Simulation summary

DFT (PBE) predicts that Mo5 N8 W3 [P3m1] (+1% (0001) biaxial strain) has an energy relative to the unstrained structure of 3.152 meV/atom and a half-trace of the in-plane stress tensor (compression negative) of 5.744 GPa. PBE+D3(BJ) predicts that Cl1 N1 Zn2 [P3m1] (+2% (0001) biaxial strain) has an energy relative to the unstrained structure of 7.414 meV/atom and a half-trace of the in-plane stress tensor (compression negative) of 3.512 GPa. r2SCAN meta-GGA predicts that pyrochlore lanthanum zirconium oxide (uniaxial strain ε = +3% along [001]) has an energy relative to the unstrained structure of 8.439 meV/atom and a stress along the uniaxial loading direction (positive for tension) of 6.530 GPa. PET-MAD-S 1.6 (machine-learned potential) predicts that Al1 Hf2 Ni2 [P4/mbm] (+0.8% (001) biaxial strain) has an energy relative to the unstrained structure of 1.366 meV/atom and a half-trace of the in-plane stress tensor (compression negative) of 1.710 GPa. Buckingham (force field) predicts that rutile (titanium(IV) oxide) (-1.5% (110) biaxial strain) has an energy relative to the unstrained structure of 8.725 meV/atom and a half-trace of the in-plane stress tensor (compression negative) of -9.525 GPa. PET-MAD-S 1.6 (machine-learned potential) predicts that fluorite-type cobalt disilicide [Fm-3m] (shear strain of +4.5% between the [110] and [001] directions) has an energy relative to the unstrained structure of 6.685 meV/atom and a shear stress σs of 3.920 GPa. DFT-LDA gives Ge4 Si3 Sn1 [Amm2] (shear strain of +1.2% between the [100] and [001] directions) an energy relative to the unstrained structure of 0.543 meV/atom and a shear stress σs of 0.639 GPa. Stillinger-Weber (force field) gives Cd3 Hg3 S5 Se1 [P3m1] ((0001) biaxial strain, ε∥ = -3%, ε⊥ = 0) an energy relative to the unstrained structure of 22.23 meV/atom and a half-trace of the in-plane stress tensor (compression negative) of -4.912 GPa.